| Crystal | Case | Functional | Remark | Computed gap of the thin slab with its surface states (before the step) [eV] | Highest occupied level of the slab (before the step, relative to vacuum) [eV] | Lowest unoccupied level of the slab (before the step, relative to vacuum) [eV] |
|---|---|---|---|---|---|---|
| amorphous Si2N2O terminated with 1.7 NH2, 3.4 OH and 3.4 NH groups per nm² | etch step (*N)(*O)2Si(NH2) + H2O(g) → (*N)(*O)Si(NH2)(OH) + *OH (H2O breaking the Si-O back bond), at the Si atom initially bonded to two O (1.63, 1.64 Å) and two N (1.71, 1.72 Å), 1.63 Å bond cleaved, 1.18 nm² surface cell | HSE06-D3(BJ)//r2SCAN+rVV10 | one patch of a glass that a learned potential made; one site of one small amorphous model; the surface is metastable, as it has a lower form | 5.19 | -6.25 | -1.06 |